First-principles data

- W-substituted rutile GeO$_2$ (P42/mnm) ([W] = 2.2×10²¹ cm⁻³, 6.25% of Ge sites), periodic array of neutral dopants, at the undoped r2SCAN lattice, site symmetry mmm, no spin-orbit coupling: TASK on r2SCAN geometries (remark: not checked against measurements; another form is close in energy, and other methods may prefer it) computed mean energy of the second-lowest majority-spin W d level in the gap (above the valence band edge) 3.10 eV, computed bottom of the second-lowest majority-spin W d level in the gap (above the valence band edge) 3.01 eV, computed top of the second-lowest majority-spin W d level in the gap (above the valence band edge) 3.16 eV, filling of the second-lowest majority-spin W d level in the gap 100 %, share on W of the second-lowest majority-spin W d level in the gap 70 %